Computed values

Compound & Symmetry & System & Functional & Remark & Result \\
\hline
C54 titanium digermanide (010) surface & Fddd & 10.8 Å slab & optB88-vdW & doubtful: it includes the strain energy of another functional's geometry & specific surface energy 1.28 J/m2 \\
epsilon-Ag3Sn & Pmmn & (100) surface, 9.5 Å film & DFT-PBEsol & - & average nearest-neighbor distance 2.902 Å; geometric slab thickness excluding atomic radii 7.288 Å; smallest interatomic separation 2.882 Å \\
W3Mo (0001) surface & R-3m & 3.7 Å slab & DFT-PBE & - & workfunction 4.03 eV \\
Zr2Ni & I4/mcm & (101) surface, 4.0 Å film & DFT-r2SCAN & - & average DOS within approximately ±0.2 eV of the Fermi level 1.051 states/eV per atom \\